Crystal  Symmetry  System  Method  Remark  E_form [eV atom⁻¹]
Mg2Au2Ag  P4/mbm  -  r²SCAN+SOC  doubtful: it includes the strain energy of another functional's geometry  -0.4
In2GaTeSe2  Cm  -  rVV10  -  -0.4
HfTi3Pt6  Amm2  -  DFT-PBEsol  -  -1.0
Nb6AlSn  Pm-3  -  DFT-HSE06  doubtful: it includes the strain energy of another functional's geometry  -0.3
Fe4RuTi5  P4/mmm  -  DFT-HSE06  doubtful: it includes the strain energy of another functional's geometry  -0.2
BK3P2  C2/c  -  DFT-PBEsol  -  -0.4
AgAlCd2Te4  I-42m  -  PET-MAD-S 1.6+D3(BJ) (machine-learned potential)  -  -0.5
CdHgSeTe  Pmc2_1  -  DFT-r2SCAN  -  -0.4
Ba2Ga3Si  P-6m2  -  GAM  doubtful: it includes the strain energy of another functional's geometry  -0.2
Cd2MgO6Zn3  Cm  -  DFT-r2SCAN  doubtful: it includes the strain energy of another functional's geometry  -1.7
ordered Ba0.5Sr0.5Al  Cmcm  -  PET-OMAD-S (machine-learned potential)  -  -0.2
Ag2SSrTe  Cmcm  -  DFT (LDA)  doubtful: it includes the strain energy of another functional's geometry  -0.8
BiSbSeTe2  Cm  two-dimensional structure, layer number N = 1  PET-OMat-S+D3(BJ) (machine-learned potential)  -  -0.1
Mo2Nb  P-3m1  -  DFT-PBEsol  -  -0.1
ZrTiSi4  Pmma  -  DFT-PBEsol  -  -0.7
AlAu2MgZn  P3m1  -  PET-OMat-S (machine-learned potential)  -  -0.4
AsFr3  P6_3/mmc  -  DFT-r2SCAN  -  -0.3
Cl12InK2ScZn2  C2  -  PET-MAD-S 1.6 (machine-learned potential)  -  -1.8
S4SnZn2  P-42m  -  DFT-HSE06  -  -0.7
Pd4ScSn2Y  R-3m  -  OFR2  doubtful: it includes the strain energy of another functional's geometry  -0.9
SrTiSn3  P63/mmc  -  DFT-r2SCAN  -  -0.5
As2CaGa2O7  R32  -  MACE-MPA-0 (machine-learned potential)  -  -2.0
AuC2InTi4  P-6m2  -  PET-OMat-S (machine-learned potential)  -  -0.7
Rh2As2TeSe  P21  -  DFT-PBEsol  -  -0.6